formula	method	remark	result
melt-quenched amorphous 97.4SiO<sub>2</sub>·2.6Li<sub>2</sub>O	DFT-r2SCAN	a learned potential made the glass	low-frequency dielectric constant 3.99
melt-quenched amorphous Hf<sub>0.9</sub>Al<sub>0.05</sub>La<sub>0.05</sub>O<sub>0.78</sub>N<sub>0.78</sub>	r2SCAN with HSE06's shift	a learned potential made the glass	theoretical Tauc optical gap 3.34 eV; optical constant n at 633 nm 2.443
amorphous Hf60Ti40 oxide	DFT-r2SCAN	a learned potential made the glass	low-frequency dielectric constant 20.8
amorphous Mo54B40W6	DFT-r2SCAN	a learned potential made the glass	material density 9.306 g cm⁻³; average bond distance 2.581 Å; E<sub>form</sub> -0.0749 eV per atom
melt-quenched amorphous 65B<sub>2</sub>O<sub>3</sub>·27Y<sub>2</sub>O<sub>3</sub>·8Al<sub>2</sub>O<sub>3</sub>	DFT-r2SCAN	a learned potential made the glass	low-frequency dielectric constant 8.01
melt-quenched amorphous 32In<sub>2</sub>O<sub>3</sub>·32.7ZnO·31.3SiO<sub>2</sub>·4.1Ga<sub>2</sub>O<sub>3</sub>	r2SCAN with HSE06's shift	a learned potential made the glass	optical constant n at 633 nm 1.907
melt-quenched amorphous Zr<sub>60</sub>N<sub>40</sub>	DFT-r2SCAN	a learned potential made the glass	material density 6.402 g cm⁻³; mean coordination 9.79; average bond distance 2.781 Å; E<sub>form</sub> -1.27 eV per atom
melt-quenched amorphous 51.5ZnO·24.7GeO<sub>2</sub>·20.6WO<sub>3</sub>·3.1Ga<sub>2</sub>O<sub>3</sub>	DFT-r2SCAN	a learned potential made the glass	low-frequency dielectric constant 10.6
a-Ca<sub>70</sub>Cu<sub>30</sub>	DFT-r2SCAN	a learned potential made the glass	material density 2.446 g cm⁻³; mean coordination 11.7; average bond distance 3.518 Å; E<sub>form</sub> 0.0111 eV per atom
melt-quenched amorphous Ge<sub>20</sub>Sb<sub>50</sub>Te<sub>30</sub>	r2SCAN with HSE06's shift	a learned potential made the glass	optical constant n at 1550 nm 5.578
amorphous As20S40Se40	r2SCAN+rVV10	a learned potential made the glass	material density 3.473 g cm⁻³; tensile modulus 12.3 GPa; mean coordination 2.20; average bond distance 2.289 Å; E<sub>form</sub> 0.0325 eV per atom
melt-quenched amorphous 36Al<sub>2</sub>O<sub>3</sub>·40SiO<sub>2</sub>·20Y<sub>2</sub>O<sub>3</sub>·4B<sub>2</sub>O<sub>3</sub>	DFT-r2SCAN	a learned potential made the glass	low-frequency dielectric constant 8.68